Calculated properties

BSE on r²SCAN gives rhombohedral NdOF (R-3m, No. 166) a linear dichroism of the F K edge of 0.98 Mb and a depth of the F K edge's first peak under the conduction band by the Bethe-Salpeter equation of 0.8 eV.

BSE on r²SCAN gives CaPtF6 (R-3, No. 148) a linear dichroism of the F K edge of 0.121 Mb and a depth of the F K edge's first peak under the conduction band by the Bethe-Salpeter equation of 4.6 eV.

BSE on r²SCAN gives ordered Cs0.5Na0.5F (Cmcm, No. 63) a linear dichroism of the F K edge of 1.71 Mb and a depth of the F K edge's first peak under the conduction band by the Bethe-Salpeter equation of 1.1 eV.

BSE on r²SCAN predicts that LiTaF6 (R-3) has a linear dichroism of the F K edge of 0.15 Mb and a depth of the F K edge's first peak under the conduction band by the Bethe-Salpeter equation of 4.7 eV.

BSE on r²SCAN predicts that NaBiPd2F8 (I422, No. 97) has a linear dichroism of the F K edge of 0.85 Mb and a depth of the F K edge's first peak under the conduction band by the Bethe-Salpeter equation of 2.7 eV.

BSE on r²SCAN predicts that LiAsF6 (R-3, No. 148) has a linear dichroism of the F K edge of 0.10 Mb and a depth of the F K edge's first peak under the conduction band by the Bethe-Salpeter equation of 4.7 eV.

BSE on r²SCAN gives SnS2O6F2 (P21/c, No. 14) a linear dichroism of the F K edge of 7.83 Mb and a depth of the F K edge's first peak under the conduction band by the Bethe-Salpeter equation of 3.7 eV.